DFT results

gas-phase dissociation AlMe2(Me-amd)⁻ → AlMe2⁻ + Me-amd, Me-amd: N,N'-dimethylacetamidinato
functional: ωB97M-V//ωB97X-D3(BJ)
remark: not checked against measurements; the ion is at best metastable; a dipole-bound anion wouldn't show in this basis
dissociation energy at 0 K: 3.56 eV

m-hafnia, Ti_Hf–v_O complex, charge +1, spin 1/2, on the O site with 3 Hf at a mean 2.08 Å, about C1 symmetry, nucleus: O with 1 Ti at 2.02 Å and 3 Hf at 2.14 to 2.23 Å, 2.02 Å from the atom with the most spin
functional: DD-PBE0 on HSE06 geometries
isotropic ¹⁷O hyperfine coupling a: -1.01 MHz
axial ¹⁷O hyperfine coupling b (A∥ = a + 2b): -2.90 MHz
quadrupole coupling eQVzz/h of ¹⁷O: -0.72 MHz
net spin on the atom (in its Voronoi cell): 0.017 electrons